Simulation summary

rev-vdW-DF2 run on In2Au3As5 [R3m, #160], lattice fixed to that of In2Au3Sb5 finished: density of states within about 0.2 eV of the Fermi level = 0.676 states/eV per atom
PET-OMAD-S (machine-learned potential) run on GaAl3N4 [Amm2, #38], -1.5% equibiaxial strain in (001) finished: energy relative to the unstrained cell = 4.206 meV/atom, mean in-plane stress, positive in tension = -4.267 GPa
PBEsol run on Ti3MoAl2 [P4/mmm] (remark: without LO-TO splitting) finished: top optical phonon = 330 cm⁻¹
vdW-DF-cx run on SrSnP [P4/nmm, #129] (remark: doubtful: it includes the strain energy of another functional's geometry) finished: energy of formation = -0.86 eV per atom
r2SCAN+D3(BJ) run on CdThBr6 [C2/m, #12] (remark: without LO-TO splitting) finished: top optical phonon = 193 cm⁻¹
PET-OMAD-S (machine-learned potential) run on ScTaO4 [I-4m2], -2.25% uniaxial strain along [001] finished: lowest optical phonon at the zone centre (negative if imaginary) = 102.2 cm⁻¹, mean lattice thermal conductivity at 300 K = 13.45 W/(m K), lattice thermal conductivity across the c axis at 300 K = 17.94 W/(m K), lattice thermal conductivity along the c axis at 300 K = 4.482 W/(m K), mean lattice thermal conductivity at 300 K with a single isotope of each element = 13.46 W/(m K)
PET-OMAD-S (machine-learned potential) run on InAl2P2As [I-4m2, #119] (remark: without LO-TO splitting) finished: top optical phonon = 412 cm⁻¹
PBEsol run on In3Al4Sb7 [R3m, #160] finished: hole mass (harmonic mean over directions) = 0.092 m_e, shear modulus (Hill average) = 25.10 GPa, Young's modulus (Hill average) = 64.25 GPa, elastic constant C11 = 86.45 GPa, elastic constant C12 = 31.86 GPa
PBEsol run on HfRhPtMg [I-4m2] finished: elastic constant C13 = 160.6 GPa, elastic constant C33 = 229.6 GPa, elastic constant C44 = 90.55 GPa, Drude plasma energy (mean over directions) = 4.903 eV, resistivity times mean free path, ρλ (mean over directions) = 14.88 10⁻¹⁶ Ω m², resistivity times mean free path, ρλ (along c) = 6.322 10⁻¹⁶ Ω m²
PBEsol+DMFT run on CoPdPt2N [P4/mmm], on the lattice of CoPdNi2N finished: largest lasting moment of a d shell in the paramagnet = 1.004 μB, largest instantaneous moment of a d shell = 1.586 μB, mass enhancement of the quasiparticles = 2.263
PBEsol run on BaSrTiTe4 [P2_1/m, #11] finished: highest zone-centre vibration of the computed cell = 315.1 cm⁻¹
revTPSS run on Cd4Se2STe [Pm, #6] finished: volume = 29.7 Å³ per atom
rVV10 run on Sb2S2Te [R3m, #160] (remark: without LO-TO splitting) finished: top optical phonon = 234 cm⁻¹
HISS+SOC run on RbNaHgF6 [P312] (remark: doubtful) finished: calculated band gap = 1.48 eV
MACE-MPA-0 (machine-learned potential) run on SrLi2SiTe4 [I-42m, #121], +0.8% equibiaxial strain in (001) finished: volume = 30.3 Å³ per atom
SevenNet-0 (machine-learned potential) run on RuRh2Zn [I-4m2] finished: energy of formation = -0.04 eV per atom
PBEsol run on CdZn2S3 [I-4m2, #119], -1.5% equibiaxial strain in (001) finished: lowest optical phonon at the zone centre (negative if imaginary) = 58.12 cm⁻¹, mean lattice thermal conductivity at 300 K = 12.78 W/(m K), lattice thermal conductivity across the c axis at 300 K = 14.05 W/(m K), mean lattice thermal conductivity at 300 K with a single isotope of each element = 13.62 W/(m K)
PET-MAD-S 1.6 (machine-learned potential) run on ZrTiSi2O8 [C222, #21] finished: volume = 10.7 Å³ per atom
PBEsol run on ZnPd2Al4 [Cmmm] finished: volume = 15.4 Å³ per atom
HSE06 run on Zr3VO [Pm-3m, #221] finished: bulk modulus = 157 GPa
r2SCAN run on MgBr2 [I-42d, #122] finished: static permittivity = 4.3
r2SCAN run on GaB2As3 [P3m1, #156] (remark: doubtful) finished: lattice thermal conductivity along the c axis at 300 K = 37.87 W/(m K)
MACE-MPA-0 (machine-learned potential) run on L12 ZrPt3 [Pm-3m, #221], -0.75% equibiaxial strain in (001) (remark: without LO-TO splitting) finished: top optical phonon = 191 cm⁻¹
AM05 run on LiInS2 [I4/mcm, #140] finished: mean electron mass = 0.27 electron masses
HSE06+D3 run on CIN [R3m, #160], at 1 gigapascals finished: calculated smallest direct gap = 5.737 eV
r2SCAN run on CsRb3K2As2 [P3m1, #156] finished: lattice constant a = 5.902 Å, lattice constant c = 11.05 Å, density = 3.075 g/cm³, mean distance to the nearest neighbour = 3.527 Å, shortest distance from As to its first shell of neighbours = 3.407 Å, longest distance from As to its first shell of neighbours = 3.886 Å
HSE06 run on Al4P3Sb [I-42m] finished: calculated smallest direct gap = 1.848 eV
PET-OMAD-S (machine-learned potential) run on WTa3C4 [Amm2, #38] finished: bulk modulus = 248 GPa
PBEsol run on Ba4CaTe5 [I4/mmm, #139] finished: elastic constant C13 = 9.64 GPa, elastic constant C33 = 80.42 GPa, elastic constant C44 = 11.65 GPa, Poisson's ratio (Hill average) = 0.264, longitudinal speed of sound in a polycrystal = 3.361 km/s, transverse speed of sound in a polycrystal = 1.903 km/s
PBEsol run on Ta2Pt3 [Fmmm, #69] finished: volume = 15.7 Å³ per atom
r2SCAN run on ZrCu2Zn [Fm-3m, #225] finished: electron-phonon coupling constant λ = 0.335, electrons' mean free path at 300 K = 7.927 nm
SevenNet-0 (machine-learned potential) run on LiCo2IO6 [R3, #146] (remark: doubtful: it relaxed to a cell whose proportions differ from the given one's by over 8%) finished: volume = 11.0 Å³ per atom